First-principles data

We ran HSE06 on N_O in a-InGaZnO4 (O site with d(O–Zn) = 1.91 Å and d(O–In) = 2.16, 2.16, 2.29 Å in the defect-free cell) (remark: a learned potential made the glass; not checked against measurements, and a related check on crystals missed; a single hole may be bound too weakly; one site in one model) and found that its correlation energy U including structural relaxation is 0.33 eV.
When Si on C's site near the interface of SiO2 on 4H-SiC(11-20) (0.3 Å into the 4H-SiC from interface 2, at a site bonded to 1 O + 3 Si) is calculated with r2SCAN (remark: one site in one model; includes a wider rearrangement of the stack; its depth differs with its charge; the same calculation in HSE06 missed its lab check), the U_eff (q = +1) is 0.29 eV, the U_eff (q = 0) is 2.48 eV and the U_eff (q = -1) is -1.05 eV.